Calculated properties

crystal  space group  case  method  remark  result
HfO2  Pca21  vacancy of Hf next to a vacancy of O, charge -3, spin 1/2, on the O site with 3 Hf at a mean 2.10 Å, about C1 symmetry, nucleus: Hf with 6 O at 2.01 to 2.24 Å, 3.5 Å from the atom with the most spin  hybrid DFT (HSE06)  hardly checked against measurements for such a metal; the electron may be partly the host's own; the orbital term is left out, and may be large; the isotropic part lacks core polarization  principal ¹⁷⁷Hf hyperfine value (smallest in size) 135 MHz; principal ¹⁷⁷Hf hyperfine value (middle in size) 141 MHz; principal ¹⁷⁷Hf hyperfine value (largest in size) 176 MHz
amorphous Ta2O5 with 4.7 OH per nm²  -  H2O adsorbed on a full inhibitor layer of aniline (bound by aniline + OH* → C6H6N* + H2O; 3.9 per nm²), 1.27 nm² cell  transition-state theory on ωB97M-V//r2SCAN+rVV10  r2SCAN+rVV10 missed its lab check on layers' densities and losses; one patch of a glass that a learned potential made; the slab has a lower form  Arrhenius activation energy of molecular desorption (250 °C) 0.75 eV; log10 of the rate constant of molecular desorption in s⁻¹ (150 °C) 7.1; log10 of the rate constant of molecular desorption in s⁻¹ (250 °C) 8.8; log10 of the rate constant of molecular desorption in s⁻¹ (350 °C) 10.0; log10 of the rate constant of molecular desorption in s⁻¹ (450 °C) 10.8
CH<sub>2</sub>C on the Al/Sc-terminated (111) surface of Al<sub>3</sub>Sc  -  -  rev-vdW-DF2  -  shortest bond from adsorbate C to surface Al 2.05 Å; shortest bond from adsorbate C to surface Sc 2.25 Å; C-C bond length within the adsorbate 1.35 Å; C-H bond length within the adsorbate 1.10 Å
the aqueous equilibrium [SnF3]⁻ + F⁻ ⇌ [SnF4]²⁻  -  -  PBE0-D3(BJ)/SMD//B3LYP-D4 with no outer waters  the same calculation in ωB97M-V/SMD missed its lab check; the method's mean absolute error on like measurements is 8.8 log units  log10 of the binding constant at 25 °C 1.1
oxidation of the Si–Si bond in the silicon cluster model Si(OH)F<sub>2</sub>–SiH<sub>3</sub> by aqueous peracetic acid  -  3 additional explicit water molecules, 1 M etchant, stepwise oxidation  ωB97M-V/SMD//B3LYP-D4  this method missed its lab check  Gibbs energy barrier at 25 °C (largest rise from the reactants or any minimum reached first) 54.9 kJ/mol; log10 of the Eyring rate per bond in s⁻¹ (25 °C, 1 mol/L of etchant) 3.2; log10 of the second-order Eyring rate constant per bond in L mol⁻¹ s⁻¹ (25 °C, dilute limit) 3.2
defect-pyrochlore BiScO3  -  stress-free, space group P1  HSE06 on r2SCAN+rVV10 geometries  not checked against measurements; the defect-pyrochlore cell is partly reconstructed; the defect-pyrochlore cell's phonons weren't tested  calculated band gap 3.90 eV
Σ3 (111) symmetric tilt grain boundary about the [1-10] axis in CsCl-type RuAl, with an interstitial O  -  GB solute coverage = 1.62 atoms nm⁻²  DFT (r2SCAN)  -  shortest O-Al distance 1.88 Å; shortest O-Ru distance 2.33 Å; Bader charge of the O solute -1.57 e; expansion normal to the boundary, relative to the clean one 0.02 Å
amorphous InGaZnO4 (cooled at 270 K/ps)  -  O atom (bonded to 2 Ga and 1 Zn at 1.81 to 1.94 Å), defect-free, quenched sample 6  HSE06 on r2SCAN geometries  such values missed their lab check; a learned potential made the glass  quadrupole coupling C_Q of ¹⁷O 4.33 MHz
bare C54-TiSi2(001)  -  C atom (bonded to H and 2 C) of intact adsorbed hexafluoroacetylacetone (enol), coverage 0.64 per nm²  r2SCAN ΔSCF on r2SCAN+rVV10 geometries  not checked against measurements; the thin slab distorts; the surface is metastable, as it has a lower form  core-level C 1s binding-energy shift (relative to C bonded to H and 2 C in gaseous Hhfac, after adding the adsorbate-free surface's work function) -3.36 eV; initial-state part of the C 1s shift (relative to C bonded to H and 2 C in gaseous Hhfac, after adding the adsorbate-free surface's work function) -0.81 eV; final-state (screening) part of the C 1s shift (relative to C bonded to H and 2 C in gaseous Hhfac, after adding the adsorbate-free surface's work function) -2.55 eV
the gas-phase ion-pair formation e⁻ + CuCl(PMe3) → CuCl⁻ + PMe3⁺ + e⁻  -  -  PBE0-D3(BJ)//ωB97X-D3(BJ)  not checked against measurements  thermochemical threshold energy at 0 K 8.53 eV
AlN(0001), with three F for every four top Al atoms  -  surface Al atom (bonded to 3 N, and to Cl of the adsorbate; 1.8 Å below the adsorbate-free surface's top heavy atom) beside reacted AlCl3 (split into AlCl2 (on Al and F) and Cl (on Al)), coverage 1.00 per nm²  PBEsol ΔSCF on r2SCAN+rVV10 geometries  its lab check passed, but had no case like this; the slab has an unscreened polarization field; the slab's own field lowers the top's lines by roughly 0.55 eV against the substrate's; other products may be lower  core-level Al 2p3/2 binding-energy shift (relative to the substrate's own line) 0.31 eV
gas-phase reaction Ru(tBu-amd)2(CO)2 + H2 → RuH(tBu-amd)(CO)2 + HtBu-amd  -  tBu-amd: N,N'-di-tert-butylacetamidinato  PBE0-D3(BJ)  -  magnitude of the transition state's imaginary frequency 470 cm-1; H-H distance in the transition state (breaking bond) 0.799 Å; Ru-N distance in the transition state (breaking bond) 2.723 Å; N-H distance in the transition state (forming bond) 1.794 Å; Ru-H distance in the transition state (forming bond) 2.100 Å
reaction NiCl<sub>2</sub>(AsH<sub>3</sub>)(g) + e⁻ → NiCl<sub>2</sub>⁻(g) + AsH<sub>3</sub>(g)  -  -  B2GP-PLYP-D3(BJ)//ωB97X-D3(BJ)  not checked against measurements  thermochemical threshold energy at 0 K -2.73 eV
a parallel bilayer of GaSe-type AlS on H-MoTe2 in AbA CaaC stacking  -  sites lettered from the bottom, anions in capitals, strained to a common lattice  r2SCAN+rVV10  not checked against measurements  energy relative to AbA BccB stacking 7.88 meV per unit cell; interlayer spacing between the facing atomic planes 3.496 Å; electrostatic potential step (vacuum above minus below) 74.2 mV; interlayer shear mode of rigid layers 15.1 cm-1; interlayer breathing mode of rigid layers 31.1 cm-1; electron transfer from the lower layer to the upper -1.58 ×10¹² cm⁻²
polar orthorhombic ZrO<sub>2</sub> (No. 29) with Al on 6.25% of cation sites, filling adjacent cation planes perpendicular to the b axis one after another, and compensating vacancies on 1.56% of O sites  -  unstressed Zr<sub>30</sub>Al<sub>2</sub>O<sub>63</sub> supercell, single-domain, long axis labelled 1, positive 3 along the polarization relative to the fluorite parent phase  DFT-LDA  not checked against measurements  piezoelectric constant e33 -2.02 C/m²; piezoelectric constant e31 -1.14 C/m²; piezoelectric constant e32 -1.85 C/m²; piezoelectric constant e15 -0.12 C/m²; piezoelectric constant e24 0.97 C/m²
p(2×2) asymmetric-dimer reconstruction of clean Si(100)  -  surface Si atom (bonded to 3 Si, and to F of the adsorbate; 0.3 Å below the adsorbate-free surface's top heavy atom) beside reacted SiF4 (split into F3Si (on Si) and F (on Si)), adsorbed at a surface density of 0.85 × 10¹⁴ per cm²  r2SCAN+rVV10  other products may be lower  shortest bond length Si-Si 2.36 Å; longest bond length Si-Si 2.42 Å; bond length Si-F (to the adsorbate) 1.61 Å
interstitially incorporated Ir in amorphous Ti<sub>47</sub>N<sub>33</sub>O<sub>20</sub>  -  initially placed in the largest voids and relaxed, averaged over sites  DFT (r2SCAN)  a learned potential made the glass  Bader charge of Ir (at rest) -1.26 e; Bader volume of Ir (at rest) 24.2 Å³; magnetic moment of Ir (at rest) 0.0 μB; distance from Ir to its nearest atom (at rest) 2.11 Å
Ru  P63/mmc  step along [-12-10] (that of faces tilted towards (0001)) on the (10-11) surface, unreconstructed, terrace ending in a close pair of planes, one layer high, from the vicinal (10-12) surface with terraces 6.0 Å wide, lowest-energy edge termination in PBEsol, whose least coordinated atom is Ru with 7 neighbours, for the Ru atom with 9 neighbours within 3.15 Å  DFT (PBEsol)  -  outward displacement from the bulk site (normal to the vicinal surface) -0.05 Å; mean change in its bond lengths from the bulk -0.9 %; centre of its occupied d states (relative to the Fermi level) -2.80 eV
a regular Si-O bond near the interface of SiO2 on Si0.75Ge0.25(001) strained to Si  -  0.6 Å into the Si0.75Ge0.25 from interface 1, total charge 0, reaction: Si-O + H2 → Si-H + H-O  HSE06 + transition-state theory with a kT/h prefactor  one path at one site in one model; the reactants have a lower arrangement; not checked against measurements  log10 of the zero-point-corrected forward rate per second (at 125 °C) -15.6; log10 of the zero-point-corrected forward rate per second (at 400 °C) -3.7
bixbyite (Ia-3) Y<sub>2</sub>O<sub>3</sub> with a hydroxylated (111) face carrying bridging OH at an areal density of 3.1 nm⁻²  -  Mo atom (in ClMoO2; bonded to 2 O and Cl, and to O of the surface) of the adsorbed product of the step O-H* + MoO2Cl2 → O-MoO2Cl* + HCl, adsorbed at a surface density of 0.52 × 10¹⁴ per cm²  HSE06 ΔSCF on r2SCAN+rVV10 geometries  its lab check passed, but had no case like this; its calibration, in a metal, may not carry over; the product may have lower forms; less sure, as electrons probably drifted into a level that the hole pulls down; functionals disagree widely; less sure for a transition metal in a compound  core-level Mo 3d5/2 binding energy (from the vacuum level of the adsorbate-free surface, calibrated to one measured line) 237.74 eV
interstitial-type H defect near the boundary of non-crystalline HfO<sub>2</sub> on non-crystalline In<sub>2</sub>O<sub>3</sub>  -  z = 6.8 Å into a-In<sub>2</sub>O<sub>3</sub> (z = 0 at interface 2), nearest bonded atoms 1 O at q = +1 and 2 In at q = -1  hybrid DFT (HSE06)  one site in one model; its depth differs with its charge  net spin moment (charge state -1) 0.00 μB; length of the H atom's shortest bond, to In (charge state -1) 1.787 Å; intrinsic atomic orbital (IAO) charge of the H atom (charge state -1) -0.17 e
amorphous Si3N4 with 4.3 NH2 and 4.3 NH per nm²  -  O atom (in CO2; bonded to C, and to Si of the surface) of reacted CO2 (turned into CH2NO2 (with NH2 from the slab, on Si)), coverage 0.86 per nm²  HSE06 ΔSCF on r2SCAN+rVV10 geometries  not checked against measurements; one small patch, and a learned potential made the glass; the surface is metastable, as it has a lower form; other products may be lower  core-level O 1s binding-energy shift (relative to O bonded to C in gaseous CO2) -4.37 eV
bare TiN(100)  -  reaction Ru(EtCp)(dmpd) → Ru(dmpd)* + EtCp* (Ru(EtCp)(dmpd) = (2,4-dimethylpentadienyl)(ethylcyclopentadienyl)ruthenium) at a full inhibitor layer of butylphosphonic acid (bound by BuPO3H2 → PC4H10O3* + ½ H2; 5.6 per nm²), less one molecule per cell,, 1.78 nm² cell, gas at 10 Pa  transition-state theory on r2SCAN+rVV10  not checked against measurements; a surface atom is drawn up, over an unknown barrier; from a constrained structure, not a true saddle; its electronic state is in doubt; the top may be a constrained point on the way into the layer; with estimated vibrations  log10 of the prefactor of the reaction from the adsorbed state in s⁻¹ (250 °C) 13.6; log10 of the rate constant of the reaction from the adsorbed state in s⁻¹ (250 °C) -65.8
amorphous Al2O3 with 7.2 OH per nm²  -  bis(cyclopentadienyl)dihydridomolybdenum adsorbed, 1.11 nm² cell, gas at 10 Pa  transition-state theory on optB88-vdW//r2SCAN+rVV10  not checked against measurements; one patch of a glass that a learned potential made; the slab has a lower form  log10 of the equilibrium fractional coverage by the intact molecule, ignoring reactions (250 °C) -2.2